monoclinic ZrO2 (P21/c), Li on Zr's site, charge -2, spin 1/2, about C1 symmetry, nucleus: O with 3 Zr at 2.05 to 2.20 Å, 2.72 Å from the atom with the most spin by PBEsol on HSE06 geometries (remark: this charge is never the stable one; the sign means little, as η is near 1) -> ¹⁷O CQ -1.38 MHz